ditungsten nitride [#141], free-standing 0.59 nm diameter [001] nanowire, W₁₂N₆ per period, 18 atoms in total by RPBE on rescaled r2SCAN geometries (remark: not checked against measurements) -> energy ΔE above the bulk crystalline phase (T = 0 K) 1.189 eV/atom, excess energy per unit nominal surface area at 0 K 2.30 J m⁻²
Al₃Ni₂ [#164], free-standing 1.8 nm thick (10-10) film, 16-layer slab, Al-terminated on both sides by PBEsol on rescaled r2SCAN geometries (remark: not checked against measurements) -> per-atom excess energy E_exc vs. bulk (0 K, extra atoms vs. Al metal) 0.152 eV/atom, nominal-area surface energy γ (0 K, excess atoms at the chemical potential of bulk Al metal) 1.62 J m⁻²
AlSc [#221], free-standing 1.01 nm diameter [110] nanowire, Al₁₀Sc₁₀ per period, 20 atoms in total by r²SCAN (remark: not checked against measurements; magnetic here, unlike the bulk, perhaps spuriously) -> energy ΔE above the bulk crystalline phase (T = 0 K) 0.748 eV/atom, excess energy per unit nominal surface area at 0 K 1.58 J m⁻²
tantalum carbide [#225], free-standing 1.01 nm diameter [100] nanowire, Ta₁₆C₁₆ per period, 32 atoms in total by r²SCAN (remark: not checked against measurements) -> energy ΔE above the bulk crystalline phase (T = 0 K) 0.587 eV/atom, excess energy per unit nominal surface area at 0 K 2.13 J m⁻²
Ru₂Si [#62], free-standing 0.87 nm diameter [100] nanowire, Ru₁₆Si₈ per period, 24 atoms in total by RPBE on rescaled r2SCAN geometries (remark: not checked against measurements; partly reconstructed from the ideal cut) -> energy ΔE above the bulk crystalline phase (T = 0 K) 0.845 eV/atom, excess energy per unit nominal surface area at 0 K 2.21 J m⁻²
Al₃Cu₂ [#164], free-standing 1.84 nm thick (10-10) film, 16-layer slab, Al-terminated on both sides by PBEsol on rescaled r2SCAN geometries (remark: not checked against measurements) -> per-atom excess energy E_exc vs. bulk (0 K, extra atoms vs. Al metal) 0.138 eV/atom, nominal-area surface energy γ (0 K, excess atoms at the chemical potential of bulk Al metal) 1.40 J m⁻²
niobium arsenide [#109], free-standing 4.12 nm thick (001) film, 28-atomic-layer slab, asymmetrically terminated, topmost layer Nb by PBEsol on rescaled r2SCAN geometries (remark: not checked against measurements) -> energy ΔE above the bulk crystalline phase (T = 0 K) 0.115 eV/atom, excess energy per unit nominal surface area at 0 K 2.19 J m⁻²
Al₃Ru₂ [#139], free-standing 0.44 nm diameter [110] nanowire, Al₃Ru₂ per period, 5 atoms in total by r²SCAN (remark: not checked against measurements; magnetic here, unlike the bulk, perhaps spuriously) -> energy ΔE above the bulk crystalline phase (T = 0 K) 1.963 eV/atom, excess energy per unit nominal surface area at 0 K 2.59 J m⁻²